A (100) slab of Ir2B (P4_2/mnm, #136) was studied in r2SCAN (remark: perhaps lowered by a distortion), where its surface formation energy equals 1.3 J/m2.